Compound & System & Functional & Remark & Result \\
\hline
amorphous HfO2 bearing 6.7 OH groups per square nanometer & surface Hf atom (bonded to 7 O; 2.5 Å below the adsorbate-free surface's top heavy atom) beside reacted HCl (split into Cl (on Hf) and H (on O)), coverage 0.84 per nm² & r2SCAN ΔSCF on r2SCAN+rVV10 geometries & its lab check passed, but had no case like this; one small patch, and a learned potential made the glass; other products may be lower; less sure for a transition metal in a compound & core-level Hf 4f7/2 binding-energy shift (relative to the substrate's own line) 0.62 eV; initial-state part of the Hf 4f7/2 shift (relative to the substrate's own line) 0.44 eV; final-state (screening) part of the Hf 4f7/2 shift (relative to the substrate's own line) 0.18 eV \\
α-cristobalite SiO2(101) with 4.9 single silanols per nm² & Hf atom (in Cl2HHfO2; bonded to 2 O and 2 Cl, and to 2 O of the surface) of the adsorbed product of the step O-HfCl3* + H2O2 → O-HfCl2(OOH)* + HCl (earlier: HfCl4 binds at O-H and loses Cl as HCl), coverage 0.61 per nm² & r2SCAN ΔSCF on r2SCAN+rVV10 geometries & not checked against measurements; the product may have lower forms; less sure for a transition metal in a compound & core-level Hf 4f7/2 binding-energy shift (relative to Hf bonded to 4 Cl in gaseous HfCl4) -1.04 eV; initial-state part of the Hf 4f7/2 shift (relative to Hf bonded to 4 Cl in gaseous HfCl4) -0.55 eV; final-state (screening) part of the Hf 4f7/2 shift (relative to Hf bonded to 4 Cl in gaseous HfCl4) -0.49 eV \\